Calculated properties

V48Ga15BC16 (No. 25), compare: mixture; RPBE against the same mixture relaxed again; RPBE reaction energy for formation from the competing phases: 13 meV/atom
Hf3Hg2N2 (No. 166), compare: mixture; RPBE against the same mixture relaxed again; RPBE reaction energy for formation from the competing phases: 100 meV/atom